Simulation summary

At the HSE06 hybrid DFT level, the (110) Y4N2STe2 surface (C2/m) (11.1 Å film) shows an ionization potential of 5.3 eV.
According to r2SCAN meta-GGA, the (101) Cd2GeSe4 surface (I-42m) (15.7 Å film) has an ionization potential of 6.1 eV.
According to TASK, the (100) AuCs2H5 surface (I4mm) (12.4 Å film) has an ionization potential of 3.0 eV.
According to r2SCAN meta-GGA, a (110)-oriented slab of Ga2Cs2As2O (about 8 Å thick (on the ordered crystal's own axes), with K for the outermost Cs) has an ionization potential of 3.5 eV.
At the r2SCAN+SOC level, the (11-20) ZnFrAs surface (P-6m2) (8.5 Å film) shows an ionization potential of 3.2 eV.
According to r2SCAN meta-GGA, the (010) surface of Cu2HgSiSeTe3 (Cm) (4.3 Å film) (remark: doubtful: the cells may differ in a second way, such as a distortion that only some of them made, so their differences needn't come from the stated change) has an ionization potential of 5.4 eV.
According to HSE12s, a 2D slab of Mo2W3S10 has an ionization potential of 6.2 eV.
At the vdW-DF-cx level, a sheet of PdGeSe4 (P2/m) (1 layer) shows an ionization potential of 5.7 eV.
At the r2SCAN meta-GGA level, the (100) MnCaOS surface (Cmc21) (9.4 Å film) (remark: not the ground state) shows an ionization potential of 3.8 eV.
According to DFT-LDA, the (010) Ba2SeTe surface (Pmmn) (6.8 Å film) has an ionization potential of 4.2 eV.
According to DFT-LDA, the (110) surface of Pb3S2Br2 (C2/m) (8.0 Å film) has an ionization potential of 5.8 eV.
At the WC level, the (010) surface of ScBiSe3 (P21/m) (7.9 Å film) shows an ionization potential of 5.6 eV.
According to HLE16, the (100) LiNa4I5 surface (Immm) (8.9 Å film) has an ionization potential of 6.9 eV.
At the r2SCAN meta-GGA level, the (100) CuIrSr2O6 surface (I4/m) (5.3 Å film) (remark: not the ground state) shows an ionization potential of 4.9 eV.
According to HSE06 hybrid DFT, a Cl_Se center in a sheet of TeSe2 (1 in 24) (remark: doubtful) has an ionization potential of 5.7 eV.
At the HSE06 hybrid DFT level, the (10-10) surface of Rb2LiCrBr6 (P-3m1) (18.9 Å film) shows an ionization potential of 6.5 eV.
According to HISS, the (100) AlB2N2P surface (I-4m2) (8.9 Å film) has an ionization potential of 5.2 eV.
At the HSE06 hybrid DFT level, the (101) Ga2Sr3O6 surface (I4/mmm) (7.6 Å film) shows an ionization potential of 5.9 eV.
At the r2SCAN meta-GGA level, the (100) SrBa2Cl6 surface (Immm) (10.1 Å film) shows an ionization potential of 6.5 eV.
According to HISS, the (001) monoclinic GeO2 surface (P21/c) (4.4 Å film) has an ionization potential of 8.9 eV.
At the r2SCAN meta-GGA level, the (110) surface of Cu2HgGeSe2Te2 (Fmm2) (8.9 Å film) shows an ionization potential of 4.9 eV.
At the rev-vdW-DF2 level, a (100) film of HfO2 (about 7 Å thick) shows an ionization potential of 6.2 eV.
At the r2SCAN meta-GGA level, the (100) AlIn2PSb2 surface (I-4m2) (8.8 Å film) shows an ionization potential of 4.9 eV.
At the HSE06 hybrid DFT level, the (010) wolframite-type NbScO4 surface (P2/c) (11.3 Å film) shows an ionization potential of 8.0 eV.